Calculated properties

Q: What does DD-PBE0 give for a Sn_Cd center in CdIn2O4 (I41/amd) (on 1 of 4 sublattice sites)?
A: The calculated largest eigenvalue gap in the neighborhood of the Fermi level is 1.157 eV and the calculated highest occupied to lowest unoccupied eigenvalue gap is 1.042 eV.

Q: What does mBEEF give for CaAuP(11-20) (P63/mmc) (thickness t = 8.5 Å)?
A: The CBM depth below vacuum is 3.29 eV.

Q: What does LDA give for a Va_Ga^{0} center in GaAlAsSb (P3m1) (36 atoms/cell)?
A: The calculated highest occupied to lowest unoccupied eigenvalue gap is 0.000 eV.

Q: What does r2SCAN give for a neutral Ga vacancy (6-fold site) in Ca3Cu2Ga9 (C2/m) (28-atom cell)?
A: The N(E) within ~0.4 eV of EF is 0.272 states/eV per atom.

Q: What does WC give for NaLi2Lu3Rh3Sb3 (Imm2) (remark: doubtful: it includes the strain energy of another functional's geometry)?
A: The ΔEf is -0.74 eV per atom.

Task: estimate the PET-MAD-S 1.6 (machine-learned potential) result for a Va_Pt^{0} center (site 1 of 4) in Pt2Cu3 (Pm) (30-atom supercell, Cu-rich conditions).
Answer: formation energy 1.35 eV

Task: estimate the PBEsol result for Pd2B(110) (Pnnm) (thickness t = 13.8 Å).
Answer: specific surface energy 1.59 J m⁻²

Q: What does r2SCAN+rVV10 give for a Cd_Sb center (next to 6 Te) in GeSb4STe6 (P-3m1) (on 1 of 16 sublattice sites)?
A: The cell length a is 4.196 angstrom, the unit-cell edge length c is 23.69 angstrom, the avg. dopant–NN distance (6 neighbors) is 3.038 angstrom and the ΔV_atom/V_atom is -1.162 %.

Task: estimate the LDA result for SnGe2Si5 (P3m1).
Answer: N(E) within ~0.4 eV of EF 0.129 states/eV per atom

Task: estimate the LDA result for P substituting for O (site 1 of 4) in Sr2GeO4 (P21/c) (1 in 16).
Answer: calculated highest occupied to lowest unoccupied eigenvalue gap 0.201 eV

Task: estimate the r2SCAN result for Fr5HF4(100) (I4/m) (thickness t = 9.7 Å).
Answer: CBM depth below vacuum 0.43 eV

Q: What does r2SCAN give for a Mo_Ni^{0} center in double perovskite Ba2MoNiO6 (40 atoms/cell) (remark: not the ground state)?
A: The average outward displacement of the defect's nearest neighbors is -0.048 angstrom and the maximum atomic displacement in the host lattice is 0.048 angstrom.

Q: What does r2SCAN+rVV10 give for Ge3SSeTe(010) (Cm) (thickness t = 4.0 Å)?
A: The CBM depth below vacuum is 3.92 eV.

Q: What does PBEsol give for an Al_Cd center in sphalerite-type CdSe (on 1 of 16 sublattice sites)?
A: The cell length a is 6.083 angstrom, the avg. dopant–NN distance (4 neighbors) is 2.443 angstrom and the ΔV_atom/V_atom is -0.301 %.

Task: estimate the HSE06 result for Sb substituting for Te (site 3 of 3) in Cu2SiTe3 (Cc) (1 in 18).
Answer: substitution energy E_sub 1.35 eV

Task: estimate the r2SCAN+D3(BJ) result for a S_Se center in Sb4SeTe5 (R3m) (on 1 of 4 sublattice sites).
Answer: substitution energy E_sub 0.06 eV

Task: estimate the r2SCAN result for a Va_Co^{0} center (next to 4 Co, 4 Ru and 4 W) in TiWRu3Co3 (P4mm) (32 atoms/cell).
Answer: average outward displacement of the defect's nearest neighbors -0.014 angstrom and maximum atomic displacement in the host lattice 0.031 angstrom

Q: What does r2SCAN give for MgCe2Cu2 (P4/mbm)?
A: The N(E) within ~0.2 eV of EF is 1.226 states/eV per atom, the DOS spin polarization near EF is 32.87 % and the largest local magnetic moment (spin contribution) is 0.954 μB.

Task: estimate the r2SCAN result for Mg2La3Ag(101) (P4/mmm) (thickness t = 11.0 Å).
Answer: mean NN distance 3.247 angstrom, film thickness (nucleus to nucleus) 10.02 angstrom and shortest nearest-neighbor distance 3.106 angstrom

Q: What does LDA give for a Ca_Sn center in Cd2SnO4 (Pbam) (on 1 of 4 sublattice sites)?
A: The net spin magnetisation per cell is 0.000 μB and the largest local magnetic moment (spin contribution) is 0.000 μB.

Q: What does PBEsol give for a Pt_Rh center (site 2 of 3) in Sr2Rh4InAs3 (C222) (on 1 of 12 sublattice sites)?
A: The N(E) within ~0.4 eV of EF is 0.613 states/eV per atom.

Task: estimate the r2SCAN result for ZrMo3Hf2Ta2C4N4 (C2/m) (remark: doubtful: the cell and its end members may not have kept one structure).
Answer: energy relative to the composition-weighted average of Zr2HfTaC2N2 and Mo2HfTaC2N2 in their C2/m forms -6.583 meV/atom

Task: estimate the BEEF-vdW result for Ba2Pd6BSb (C2/m) (remark: doubtful: the average over energy may be far from the value at the Fermi level itself, and can even change the other way).
Answer: N(E) within ~0.4 eV of EF 0.507 states/eV per atom

Q: What does HSE06 give for Sc2Mo2Cr7Co (Cmm2) (two solute atoms near each other)?
A: The N(E) within ~0.4 eV of EF is 0.584 states/eV per atom.